Calculated properties

Task: estimate the DFT (r2SCAN) result for the C<sub>B</sub>-Al<sub>B</sub> associate in hexagonal BN (at the measured lattice, charge -1, atom: N with 1 C at 1.31 Å, 1 B at 1.46 Å and 1 Al at 1.87 Å, 1.3 Å from the defect).
Answer: QTAIM atomic charge of N in the ground state -1.84 e and N Bader charge variation ΔQ with respect to the perfect lattice 0.38 e

Q: What does harmonic transition-state theory on rev-vdW-DF2 give for the reaction Ir(C2H4)2(Cp)* → Ir(C2H4)2* + (Cp)* on Ir(111) precovered with 1.2 (Cp) per nm² (lateral cell area: 1.61 nm²) (remark: this method missed its lab check on clean surfaces' barriers; any barrier to entering the layer is left out; DFT didn't follow the whole path; may be too fast, as any rise to the separated fragments isn't counted)?
A: The log₁₀ of the reaction probability per gas-surface collision at 300 °C, without blocking by the layer is -6.0.

Task: estimate the RPBE-D3//r2SCAN+rVV10 result for iPrOH adsorbed on bare Si0.5Ge0.5(100), with buckled dimers (p(2×2)) (adsorbed as the whole molecule, 0.82 per square nanometre) (remark: the same calculation in r2SCAN+rVV10 missed its lab check; one random arrangement of the alloy).
Answer: E<sub>ad</sub> (negative values indicate attraction to the surface) -0.93 eV

Task: estimate the rev-vdW-DF2 result for HCO on the (110) surface of molybdenum precovered with 6.2 iodine atoms per nm² (lateral cell area: 1.12 nm²).
Answer: net Bader charge of the adsorbate -1.20 e, adsorbate-induced work function change 0.01 eV and harmonic ν<sub>max</sub> of the adsorbate 2932 cm⁻¹

Q: What does hybrid DFT (HSE06) give for the N<sub>O</sub> defect in Cu<sub>2</sub>O (space group No. 224) (total magnetic moment 1 μB for q = 0 and 0 μB for q = -1) (remark: such barriers missed their lab check, and real ones can be far lower)?
A: The non-radiative hole-capture barrier by Marcus theory, starting from charge state -1 is 1.05 eV.

Q: What does RPBE//r2SCAN+rVV10 give for the reaction NH3(g) → N(surface) + 3/2 H2(g) on N adsorbed on clean Ru(10-10), coverage 2.2 nm⁻² (A = 0.92 nm² per surface cell) (remark: r2SCAN+rVV10 missed its lab check; r2SCAN+rVV10's magnetism here may be an artefact)?
A: The average reaction energy from zero to this coverage is 0.49 eV.

Task: estimate the LAK ΔSCF on r2SCAN geometries result for a Zn atom (neighbours O at 1.91, 1.95 and 2.07 Å; H at 1.65 Å; nearest metal Zn at 2.72 Å; 1.65 Å from the defect) at an O vacancy with one H 2.8 Å away (charge -1; as H on metal; the missing O was bonded to 2 In, 1 Ga and 1 Zn; the metals nearest to the vacant site are In at 1.5 Å, In at 2.1 Å, Zn at 2.2 Å, Ga at 2.2 Å and Ga at 3.4 Å) in amorphous In-Ga-Zn oxide (In:Ga:Zn = 3:1:2) (remark: not checked against measurements; a learned potential made the glass; metals trap two of the electrons, and in HSE06 such forms are almost never as stable as charge +1; without the cell's charged background, about 0.2 eV higher per unit of positive charge).
Answer: Zn 2p core-level shift (CLS) from the mean Zn binding energy in the pristine film -0.48 eV

Q: What does hybrid DFT (HSE06) give for the Ti<sub>Al</sub>-O<sub>N</sub> associate in wurtzite AlN (space group No. 186) (charge +1, spin 1/2, about Cs symmetry, nucleus: Ti with 3 N at 1.94 to 2.07 Å and 1 O at 2.10 Å, part of the defect and with the most spin) (remark: not checked against measurements)?
A: The e²qQ/h of ⁴⁷Ti is -31.0 MHz and the asymmetry parameter of the electric-field-gradient (EFG) tensor is 0.32.